First-principles data

Compound	Space group	Case	Theory	Remark	Result
InGaPSb	Pmm2, #25	-	GGA-PBE	-	calculated density 4.984 g/cc; mean nearest-neighbour distance 2.598 angstrom; length of lattice vector a 4.275 angstrom; b 4.313 angstrom; c 12.19 angstrom; mean distance d_avg of the 4 nearest atoms from the P site 2.515 angstrom
TiAl3N4	Pm-3m, #221	using the TiGa3N4 cell parameters	GGA-PBE	-	magnetic moment per atom 0.03 μB per atom
MgGeN2	R3m, #160	-	LDA	without LO-TO splitting	maximum zone-center phonon frequency (no LO-TO splitting) 841 cm-1
GeSi5	P3m1	-	GGA-PBE	-	harmonic mean of the directional hole effective masses 0.219 m_e
BiAs	R3m, #160	-	GGA-PBEsol	-	atomic volume 27.1 Å3/atom
Fe8Co5Ni3	P2/m, #10	(001) in-plane biaxial strain of -1.6%	GGA-PBEsol	-	density of states within about 0.4 eV of the Fermi energy 0.966 states/eV per atom; spin polarisation near the Fermi level -66.57 %; max. atomic spin moment m_s 2.737 Bohr magnetons
SnPb3Se2Te2	Pm, #6	-	LDA	doubtful: the gap is so narrow that the bands may be crossed or inverted	calculated smallest direct gap 0.080 eV
ScCuOSe	Pmm2, #25	-	GGA-PBE	without LO-TO splitting	maximum zone-center phonon frequency (no LO-TO splitting) 414 cm-1
B2 NiMn	Pm-3m	at 20 GPa	GGA-PBE	-	magnetic moment per atom 2.14 μB per atom
MgCd3Cu2O6	P3m1, #156	(0001) in-plane biaxial strain of -0.8%	r²SCAN	-	density of states within about 0.4 eV of the Fermi energy 0.280 states/eV per atom; total energy per atom referenced to zero strain 0.873 meV per atom; half-trace of the in-plane stress tensor (compression negative) -1.088 GPa
VTiCN	R3m, #160	-0.5% uniaxial deformation along [0001]	LDA	-	atomic volume 8.9 Å3/atom
InAlN2	P3m1, #156	(0001) in-plane biaxial strain of +1%	RPBE+D3	-	harmonic mean of the directional hole effective masses 0.442 m_e